Computed values

* rhombohedral CsPt$_{2}$Se$_{3}$ (R$\bar{3}$m), +1% biaxial strain in the (0001) plane, other dimensions held: PBE electron effective mass 0.41 mₑ
* orthorhombic PAsO$_{4}$ (Pnma), -0.8% biaxial strain in the (001) plane: PBE+D3(BJ) (remark: doubtful) electron effective mass 1.17 mₑ
* BeMg3O4 (P3m1): PBE electron effective mass 0.38 mₑ
* w-BN (P63mc): PBEsol+D3(BJ) electron effective mass 0.41 mₑ